DFT results

Pb₃InZr₅ (space group P6₃/mcm), Ga_In, 1/4 substitution by HSE06 => near-Fermi-level density of states (DOS, window half-width ≈ 0.4 eV) 0.510 states/eV per atom
Ru₃Nb (space group I4/mmm) by HSE06 => near-Fermi-level density of states (DOS, window half-width ≈ 0.4 eV) 0.774 states/eV per atom
Pt₅CoSc₃La₆ (space group Pm), pair in the middle configuration by r2SCAN+SOC => near-Fermi-level density of states (DOS, window half-width ≈ 0.4 eV) 0.911 states/eV per atom
Ta₂Se (space group P4/nmm), Ag_Ta (13-fold site), 1/16 substitution by rVV10 => near-Fermi-level density of states (DOS, window half-width ≈ 0.4 eV) 0.504 states/eV per atom
bcc iron (space group Im3̄m), Li_Fe, 1/32 substitution by r2SCAN+rVV10 => near-Fermi-level density of states (DOS, window half-width ≈ 0.4 eV) 0.748 states/eV per atom, spin polarization near EF -61.42 %, net magnetic moment of the simulation cell (spin only) 81.6 Bohr magnetons, largest atomic spin magnetic moment 2.846 Bohr magnetons
MoWTa₂S₈ (space group Imm2) by HSEsol => near-Fermi-level density of states (DOS, window half-width ≈ 0.4 eV) 0.291 states/eV per atom
Al₈Mn₄Sc (space group I4/mmm) by rSCAN => near-Fermi-level density of states (DOS, window half-width ≈ 0.4 eV) 0.579 states/eV per atom
Sn₂Ba₄SiGe₉ (space group Cm) by PBEsol => near-Fermi-level density of states (DOS, window half-width ≈ 0.4 eV) 0.417 states/eV per atom, excess enthalpy over a mechanical mixture of Cm Ba₄Sn₃Ge₉ and Cm Ba₄Si₃Ge₉ 5.287 meV/atom
rock-salt manganese mononitride (space group Fm3̄m) by LDA (remark: not the ground state) => near-Fermi-level density of states (DOS, window half-width ≈ 0.4 eV) 0.717 states/eV per atom, spin polarization near EF -7.08 %, largest atomic spin magnetic moment 2.770 Bohr magnetons [measured: MnN (θ, tetragonally distorted rocksalt, I4/mmm): ordered moment = 3.3 μB (for Mn, 298 K, neutron powder diffraction)]
Ta₂HfV₂C₅ (space group R3m) by r2SCAN+SOC => near-Fermi-level density of states (DOS, window half-width ≈ 0.4 eV) 0.351 states/eV per atom
CaNbSi2O7 (space group C2) by r2SCAN+D3(BJ)-ATM => near-Fermi-level density of states (DOS, window half-width ≈ 0.4 eV) 0.469 states/eV per atom
Al₂PdPtLa (space group P4/nmm), neutral Vac_Al (5-fold site), 30-atom host supercell by PBEsol => near-Fermi-level density of states (DOS, window half-width ≈ 0.4 eV) 0.663 states/eV per atom
Sn₄Rh₄Ba₃ (space group I4̄2m), Al_Sn, 1/12 substitution by PBEsol => near-Fermi-level density of states (DOS, window half-width ≈ 0.4 eV) 0.579 states/eV per atom
Zn₄Au₃RhLa₂ (space group P4̄m2), neutral Rh_Au (4-fold site), 30-atom host supercell by PBEsol => near-Fermi-level density of states (DOS, window half-width ≈ 0.4 eV) 0.560 states/eV per atom
VNbTaC₂ (space group R3m), B_C (next to 3 Ta and 3 V), 1/14 substitution by vdW-DF3-opt2 => near-Fermi-level density of states (DOS, window half-width ≈ 0.4 eV) 0.431 states/eV per atom
Pt₁₁W₃ (space group Pm), neutral Vac_W (site 2 of 2), 28-atom host supercell by rMS-RPBEl => near-Fermi-level density of states (DOS, window half-width ≈ 0.4 eV) 0.779 states/eV per atom
HgCdCa₂Ge₂ (space group P4̄m2) by r²SCAN => near-Fermi-level density of states (DOS, window half-width ≈ 0.4 eV) 0.232 states/eV per atom, excess enthalpy over a mechanical mixture of P4/nmm CaHgGe and P4/nmm CaCdGe -4.453 meV/atom
Y2CrAgC (space group P4/mmm), Zr substituting for Y, 1 in 12 by MS1 => near-Fermi-level density of states (DOS, window half-width ≈ 0.4 eV) 0.456 states/eV per atom, spin polarization near EF -10.19 %, net magnetic moment of the simulation cell (spin only) 15.32 Bohr magnetons, largest atomic spin magnetic moment 2.887 Bohr magnetons
In₃Ag₈Au (space group P3m1), Cd_Ag (site 7 of 8), 1/32 substitution by r2SCAN+rVV10 (remark: doubtful) => near-Fermi-level density of states (DOS, window half-width ≈ 0.4 eV) 0.230 states/eV per atom
τ-manganese aluminum (space group P4/mmm), Nb_Al, 6.25% Nb substitution by HSE06 => near-Fermi-level density of states (DOS, window half-width ≈ 0.4 eV) 0.394 states/eV per atom, spin polarization near EF -35.21 %, net magnetic moment of the simulation cell (spin only) 57.78 Bohr magnetons, largest atomic spin magnetic moment 3.980 Bohr magnetons
Ti₃ZrN (space group Pm3̄m) by HSE06 => near-Fermi-level density of states (DOS, window half-width ≈ 0.4 eV) 0.752 states/eV per atom
Pt₂MnTa (space group P4/mmm), neutral Mn_Ta, 32-atom host supercell by r2SCAN+rVV10 => near-Fermi-level density of states (DOS, window half-width ≈ 0.4 eV) 0.360 states/eV per atom, spin polarization near EF -58.49 %, net magnetic moment of the simulation cell (spin only) 23.51 Bohr magnetons, largest atomic spin magnetic moment 4.161 Bohr magnetons
Co₄Fe₃Mn₅Si₄ (space group P4̄3m) by PBEsol (remark: doubtful) => near-Fermi-level density of states (DOS, window half-width ≈ 0.4 eV) 0.631 states/eV per atom, spin polarization near EF 79.49 %, largest atomic spin magnetic moment 2.534 Bohr magnetons, magnetocrystalline anisotropy energy (positive for an easy axis) 0.000 meV/atom, E_MCA/V (easy axis positive) 0.000 MJ/m³, orbital contribution to the magnetic moment of the most magnetic element 0.011 Bohr magnetons
SnAgY₂ (space group P4/mmm), Cu_Ag, 1/8 substitution by r²SCAN => near-Fermi-level density of states (DOS, window half-width ≈ 0.4 eV) 0.604 states/eV per atom, spin polarization near EF 21.64 %, net magnetic moment of the simulation cell (spin only) 3.902 Bohr magnetons, largest atomic spin magnetic moment 0.169 Bohr magnetons